Computed values

Calculations on Ca6In2NS (Fm-3m) with r2SCAN+rVV10 yield an occupation n_5s per In atom of 1.7, a centre of gravity of the occupied In 5s states with respect to the top of the valence band of -4.84 eV, an occupation n_5p per In atom of 3.3, a centre of gravity of the occupied In 5p states with respect to the top of the valence band of -0.70 eV, an occupation n_2p per N atom of 4.9 and a centre of gravity of the occupied N 2p states with respect to the top of the valence band of -2.33 eV. With DFT (r2SCAN), we obtain for monoclinic Zr2V4Zn3N3 (C2/c, monoclinic) a zirconium electric field gradient (Vzz) of -1.42 ×10²¹ V/m², a quadrupole asymmetry parameter for zirconium of 0.85, a Zr quadrupolar coupling constant CQ (absolute value) of 6.05 MHz and a Zr NQR frequency ν_NQR (highest line) of 1.64 MHz. Calculations on orthorhombic LiBiZnO4 (Imma, orthorhombic) with DFT (r2SCAN) yield an electron effective mass of 0.43 m0. Calculations on monoclinic W7O17(PO4)2 (P21/c, monoclinic) with r2SCAN+U yield a nearest-neighbour bond length d(P–O) of 1.52 Å and a nearest-neighbour bond length d(W–O) of 1.81 Å. Calculations on Y2Rh2Ge (C2/c) with DFT (r2SCAN) yield an average net Bader charge per Y atom of 1.64 e, an average net Bader charge per Rh atom of -1.37 e and an average net Bader charge per Ge atom of -0.54 e. With r2SCAN+U+rVV10, we obtain for CaMn5Br12 (C2/m) a nearest-neighbour bond length d(Mn–Br) of 2.70 Å and a nearest-neighbour bond length d(Ca–Br) of 2.85 Å. With DFT (r2SCAN), we obtain for LaRh2As (Cmcm) an atomic volume of 19.4 Å3/atom. With r2SCAN shifted to the HSE06 gap, we obtain for orthorhombic Ca3Al2As4 (Pnnm, orthorhombic) a calculated excess of the optical onset over the energy gap of 0.34 eV, a direct-transition absorption onset at α = 10 × 10⁴ cm⁻¹ of 3.06 eV, an absorption coefficient at 589 nm from direct transitions of 2.0 per μm and an ideal PCE at 0.5 μm absorber thickness (direct transitions only) of 19.4 %.